Calculated properties

## Ni(acac)2 adsorbed on Ni/Si-terminated NiSi(111), acac: acetylacetonate
detailed balance with unit sticking on r2SCAN+rVV10//rev-vdW-DF2 results
remark: the same calculation in rev-vdW-DF2 missed its lab check on binding energies; an adsorbed state has a lower form, perhaps behind a barrier
log₁₀ of the desorption rate coefficient in s⁻¹ at 200 °C: -10.2
log₁₀ of the desorption rate coefficient in s⁻¹ at 300 °C: -4.9
log₁₀ of the desorption rate coefficient in s⁻¹ at 400 °C: -1.3

## thermal ALD of Mo on Mo(321) from MoOCl4, then NH3, doses: 10 Pa for 2 s then 100 Pa for 10 s, with 5 s purges
a mean-field microkinetic model on optB88-vdW//rev-vdW-DF2 (worse than guessing on published processes) results
remark: this model missed its lab check; every site acts as a step edge in the model; saturation is unsure, as dense layers rebuild the surface; no growth of Mo, with solid MoO2 favoured; that may be false, as this functional puts deposition too far uphill
net Mo atom uptake per ALD cycle at 200 °C: 0.00 atoms/nm²
net Mo atom uptake per ALD cycle at 300 °C: 0.00 atoms/nm²
net Mo atom uptake per ALD cycle at 400 °C: 0.00 atoms/nm²

## [Al(H₂O)₆]³⁺(aq) + C₇H₄O₃²⁻(aq) ⇌ [Al(C₇H₄O₃)(H₂O)₄]⁺(aq) + 2 H₂O, ligand, in any protonation state: salicylate
r2SCAN-D4/SMD//B3LYP-D4 with 12 explicit outer waters results
remark: the same calculation in ωB97M-V/SMD missed its lab check; the method's mean absolute error on like measurements is 1.9 log units
common logarithm of the equilibrium binding constant at 25 °C: 15.6

## amorphous InGaZnO₄ cooled from the melt at 270 K/ps, Ga atom (neighbours O at 1.90, 1.92, 1.94, 1.97 and 2.02 Å; nearest metal Ga at 2.83 Å), defect-free, quenched sample 6
r2SCAN results
remark: not checked against measurements; a learned potential made the glass
initial-state contribution to the Ga 1s binding energy shift from the average over Ga atoms in the defect-free film: 0.18 eV

## FeSi-type PdAl, r2SCAN structure
LAK results
ρ₀λ product (constant mean free path approximation): 18.1 ×10⁻¹⁶ Ω m²

## nitrided 4H-SiC(11-20)/SiO₂ stack, Si atom (bonded to 4 O at 1.61 to 1.62 Å; 5.6 Å into the amorphous SiO2 from the interface) in a stack
PBEsol ΔSCF on HSE06 geometries results
remark: atoms' shifts narrowly missed their lab check; one small model of the interface; the frozen core made Si's shifts 12% too large in test molecules; includes this model's interface dipole
Si 2p XPS peak shift toward higher binding energy from the average position inside the 4H-SiC: 2.52 eV
Si 2p core-level shift in the initial-state approximation with respect to the average line inside the 4H-SiC: 0.92 eV
Si 2p binding-energy shift due to final-state effects (reference: average line inside the 4H-SiC): 1.60 eV

## hydroxylated m-HfO₂(-111) with terminal and bridging OH coverages of 2.3 and 2.3 nm⁻², surface O atom (bonded to H and 2 Hf, and to Hf of the adsorbate; donating an H bond to O; 0.5 Å below the adsorbate-free surface's top heavy atom) beside intact adsorbed Hf(MeCp)2Me(OMe), coverage 0.76 per nm²
PBEsol ΔSCF on r2SCAN+rVV10 geometries results
remark: its lab check passed, but had no case like this
O 1s XPS peak position on a binding-energy scale zeroed at the adsorbate-free surface's vacuum level and calibrated with one measured line: 536.15 eV
O 1s core-level shift with respect to the substrate line: 0.81 eV

## amorphous In-Ga-Zn oxide (In:Ga:Zn = 4:1:1), O atom (bonded to 3 In and 1 Zn; 2.82 Å from the defect) at an O vacancy holding two H (charge 0; as two H on metals; the missing O was bonded to 2 In, 1 Ga and 1 Zn; nearest metals Ga at 2.0 Å, In at 2.4 Å, Zn at 2.4 Å, In at 2.5 Å and In at 3.2 Å)
HSE06 on r2SCAN geometries results
remark: such values missed their lab check; a learned potential made the glass
electric quadrupole coupling constant C_Q of the O-17 nucleus: 2.35 MHz

## low quartz (silica), B_Si-C_Si, charge 0, spin 1/2, about C1 symmetry, nucleus: O with 2 Si at 1.60 to 1.62 Å, 2.55 Å from the atom with the most spin
PBEsol on HSE06 geometries results
¹⁷O A_iso: -16.9 MHz
oxygen-17 anisotropic hyperfine constant b, defined by A∥ = a + 2b: -8.27 MHz
quadrupolar coupling constant χ of oxygen-17: -4.75 MHz
site spin magnetisation (Voronoi-cell integration): 0.049 electrons

## Hf₀.₅Zr₀.₅O₂:Ce (12.5 cat%) in the monoclinic P21/c phase, stress-free, one quasi-random Hf14Zr14Ce4O64 cell
HSE06 results
remark: not checked against measurements
one third of the trace of the optical dielectric tensor: 4.51

## amorphous Si₂N₂O with surface coverages of 1.7 nm⁻² for NH₂, 3.4 nm⁻² for OH and 3.4 nm⁻² for NH, SnCl4 adsorbed, 1.18 nm² cell
transition-state theory on ωB97M-V//r2SCAN+rVV10 results
remark: not checked against measurements; one patch of a glass that a learned potential made; the slab has a lower form
activation energy of non-dissociative desorption at 250 °C (Arrhenius): 1.19 eV
decadic logarithm of the molecular desorption rate constant in s⁻¹ at 150 °C: 4.2
decadic logarithm of the molecular desorption rate constant in s⁻¹ at 250 °C: 6.9
decadic logarithm of the molecular desorption rate constant in s⁻¹ at 350 °C: 8.8
decadic logarithm of the molecular desorption rate constant in s⁻¹ at 450 °C: 10.1

## charge-compensated La/Al co-doped polar orthorhombic ZrO₂ (Pca2_1) with La on 6.25% and Al on 6.25% of cation sites and vacancies on 3.12% of O sites, stress-free, one quasi-random Zr28La2Al2O62 cell
r2SCAN+rVV10 results
remark: the polar phase is strongly distorted
Bader charge of La (average): 2.15 e
Bader charge of Zr (average): 2.68 e
Bader charge of Al (average): 2.58 e
Bader charge of O (average): -1.36 e

## the gas-phase silylation ZrCl4 + SiHCl3 → Zr(SiCl3)Cl3 + HCl
transition-state theory with Eckart tunneling on r2SCAN-D4//ωB97X-D3(BJ) results
remark: not checked against measurements
log₁₀ of the second-order rate constant (cm³ molecule⁻¹ s⁻¹) in the infinite-pressure limit at 100 °C: -40.2
log₁₀ of the second-order rate constant (cm³ molecule⁻¹ s⁻¹) in the infinite-pressure limit at 200 °C: -34.8
log₁₀ of the second-order rate constant (cm³ molecule⁻¹ s⁻¹) in the infinite-pressure limit at 300 °C: -31.2
log₁₀ of the second-order rate constant (cm³ molecule⁻¹ s⁻¹) in the infinite-pressure limit at 400 °C: -28.6

## cubic cobalt monosilicide (CoSi) (P2₁3, no. 198), freestanding 1.1 nm (100) film, 20 atomic layers, both faces Co/Si-terminated and cut 1.32 Å above the next Co/Si layer, 300 K, current along the less conductive in-plane <100> axis, by projection on atomic spheres
r2SCAN results
remark: magnetic here, unlike the bulk, perhaps spuriously; functionals differ widely on its moments
layer-resolved ballistic conductance fraction (layer 19 from the top, Co plane): 11.5 %
layer-resolved ballistic conductance fraction (layer 20 from the top, Si plane): 1.7 %

## amorphous In-Ga-Zn-O (In:Ga:Zn = 5:1:3), O atom (bonded to 2 In and 2 Zn at 1.91 to 2.34 Å), defect-free, quenched sample 4
LAK on r2SCAN geometries results
remark: such values missed their lab check; a learned potential made the glass
electric quadrupole coupling constant C_Q of the O-17 nucleus: 3.69 MHz

## cubic scandium trialuminide (Al₃Sc) (Pm-3m, no. 221), chromium diffusing by the vacancy mechanism, on Al's site, paired with a vacancy of Al
r2SCAN results
remark: not checked against measurements
binding energy of the solute–vacancy pair (positive values mean binding): -0.04 eV